compound  symmetry  case  functional  remark  result
Ti5CrMn6  Immm  -  vdW-DF-C09  -  volume 12 Å³/atom
triclinic C₂₀H₁₆Br₂  P1̄, #2  at 1.5 GPa  HSE06+D3  -  longest distance from H to its first shell of neighbours 1.084 Å; change in volume -10.10 %
tetragonal MnTiMoCo  P4mm, #99  -  DFT-PBEsol  -  formation energy -0.1 eV/atom
trigonal WHfS₂Te₂  P3̄m1, #164  -  r2SCAN+rVV10  -  calculated band gap 0.0 eV
orthorhombic C₆H₆O₇  P2₁2₁2₁, #19  at 1.5 GPa  DD-r2SCANH  -  calculated band gap 8.8 eV
Ti6Ge2Si  P-62m  -  DFT (r2SCAN)  -  elastic constant C33 187.2 GPa; elastic constant C44 97.66 GPa; Poisson's ratio (Hill average) 0.255; longitudinal speed of sound in a polycrystal 6.920 km/s; transverse speed of sound in a polycrystal 3.970 km/s; elastic Debye temperature 520.5 K
rhombohedral Cd₃MnTe₄  R3m, #160  spins alternating (10-10) planes  hybrid DFT (HSE06)  -  largest spin moment on one atom 4.493 μB
orthorhombic V₅B₆  Cmmm, #65  -  TM  -  density of states within about 0.4 eV of the Fermi level 0.372 states/eV per atom
Ca2Ir2Al  Immm  -  DFT-PBEsol  -  volume 20 Å³/atom
rhombohedral MgAl₂Se₄  R3̄m, #166  -  rev-vdW-DF2  -  mean electron effective mass 0.17 m_e
V2CoGa  Immm  -  MACE-MPA-0 (machine-learned potential)  doubtful: it relaxed to a cell whose proportions differ from the given one's by over 8%  lowest optical phonon at the zone centre (negative if imaginary) 143.3 cm⁻¹
trigonal Cr₂PdTe₆  P3̄1m, #162  -0.5% uniaxial strain along [11-20]  r2SCAN+rVV10  -  volume 26 Å³/atom